Calculated properties

Formula  Case  Functional  Remark  Result
gaseous O2  name: oxygen  PBE0-D3(BJ)//ωB97X-D3(BJ)  the singlet is spin-contaminated, so the true gap is probably about twice this  relative electronic energy of the singlet (triplet = 0) 0.45 eV
bare Si(001)-(2×1) surface with rebonded SB steps  reaction H2O(g) → OH* + H* (dissociative adsorption) at the two atoms of the upper terrace's last dimer (bare Si and bare Si), 4.73 nm² cell  r2SCAN+rVV10  the steps were kept buckled, though a level form with spins is lower in some methods  zero-point vibrational contribution to the activation energy out of the adsorbed precursor state -0.14 eV; zero-point energy correction to the transition-state energy relative to the separated reactants -0.05 eV; zero-point correction to E_ads before reaction 0.09 eV; ZPE contribution to the overall reaction energy, from the separated reactants to the product 0.02 eV
monoclinic hafnium oxide  scandium replacing hafnium (Sc_Hf), charge 0, spin 1/2, about C1 symmetry, nucleus: O with 2 Hf at 2.14 to 2.23 Å and 1 Sc at 2.19 Å, with the most spin  HSE06  a lower, rearranged state exists  PAW-sphere p spin population of the atom 0.657 electrons
amorphous 10:1:1 indium-gallium-zinc oxide  O atom (neighbours In at 2.08 Å (which has 6 O), In at 2.12 Å (5 O), In at 2.17 Å (5 O)), defect-free, quenched sample 4, 1 eV broadening, energy scale calibrated to ZnO's measured peak  LAK with a full core hole on r2SCAN geometries  such values missed their lab check; a learned potential made the glass  O K-edge XANES peak energy (peak 5 of 5) 544.1 eV
a-In-Zn-O (cation ratio In:Zn = 1:5)  O atom (bonded to 1 In and 3 Zn; 2.79 Å from the defect) at an O vacancy holding one H (charge +1; as H on metal; the missing O was bonded to 1 In and 3 Zn; nearest metals Zn at 1.9 Å, Zn at 2.0 Å, In at 2.4 Å, Zn at 2.8 Å and Zn at 3.1 Å)  HSE06 on r2SCAN geometries  such values missed their lab check; a learned potential made the glass  C_Q (e²qQ/h) of ¹⁷O 3.34 MHz
amorphous In-Ga-Zn oxide (In:Ga:Zn = 5:1:6)  O atom (neighbours Ga at 1.97 Å (which has 5 O), Zn at 2.06 Å (5 O), In at 2.11 Å (5 O), In at 2.24 Å (6 O); 2.59 Å from the defect) at an O vacancy (charge 0; the missing O was bonded to 3 In and 1 Zn; nearest metals In at 1.5 Å, Zn at 1.8 Å, In at 2.3 Å, In at 2.9 Å and Zn at 3.3 Å)  LAK on r2SCAN geometries  such values missed their lab check; a learned potential made the glass  C_Q (e²qQ/h) of ¹⁷O -2.21 MHz; EFG asymmetry parameter η 0.84
a 4-atom Mn cluster on monolayer MoS2  unreacted with the surface  r2SCAN+rVV10 in VASP  this method missed its lab check; rests on an intact structure that is metastable against reacting with the surface; its magnetic state differs between methods  energy of the heaped or upright form less the flat-lying form -0.21 eV
gaseous MnCl(CO)5⁻  anion of: pentacarbonylchloromanganese  ωB97M-V//ωB97X-D3(BJ)  -  ground-state multiplicity 2